{"compound": "tetragonal BaMnSbF", "space_group": "P4/nmm", "system": "(100) face, BaMnSbF termination above BaMnSbF", "method": "r2SCAN+rVV10", "surface energy [J/m^2]": 0.9}
{"compound": "AuBe5-type ZrNi5", "space_group": "F-43m", "system": "(110) surface, ending in 2 Ni over ZrNi3 and, on the other side, ending in ZrNi3 over 2 Ni", "method": "r²SCAN", "avg. surface energy γ_s [J/m^2]": 2.38, "mean tensile surface stress τ (in-plane average) [N/m]": 2.1}
{"compound": "monoclinic Sr2ZnSbP", "space_group": "P2_1/m", "system": "point defect Al_Zn, in the growth environment that most promotes this defect", "method": "r2SCAN+rVV10 with HSE06 band edges", "E_form (E_F at midgap) [eV]": 0.85}
{"compound": "hexagonal Ba3(BO3)As", "space_group": "P6_3/mmc", "system": "point defect V_Ba, 4f position, fractional coordinates 1/3, 2/3, 0.6", "method": "r2SCAN with HSE06 band edges", "remark": "further charges may be stable", "ZPL energy for electron capture by the -1 charge state [eV]": 1.68, "lattice reorganization energy λ (e⁻ capture, initial q = -1) [eV]": 0.31, "average phonon energy for electron capture in charge state -1 [meV]": 33, "lower limit of the Huang-Rhys parameter for electron capture at q = -1": 9.4, "classical electron capture barrier ΔE_b (initial charge -1) [eV]": 1.49, "vertical emission energy for radiative electron capture by the -1 state [eV]": 1.37}
{"compound": "β-Sr2SiO4", "space_group": "P2_1/c", "system": "point defect V_Sr^0, Wyckoff 4e, x = 0.31, y = 0.16, z = 0.08, strontium-rich growth conditions", "method": "r²SCAN", "unrelaxed E_form [eV]": 10.51, "change in total magnetic moment [μB]": 2}
{"compound": "rutile TiO2", "system": "As_i migration, +5 charge state", "method": "HSE", "remark": "The test that the top is a first-order saddle didn't settle", "energy barrier for migration along [0 0 1] [eV]": 0.59}
{"compound": "orthorhombic NiCoTe2", "space_group": "Ibam", "method": "r2SCAN+rVV10", "formation energy from the elements [eV per atom]": -0.1}
{"compound": "Dy2O2(CN2)", "space_group": "P-3m1", "system": "(10-10) surface, ending in half a plane of CN2 over DyO, from the bulk band edges", "method": "r²SCAN", "remark": "4f levels left out", "E_vac − E_CBM [eV]": 1.7}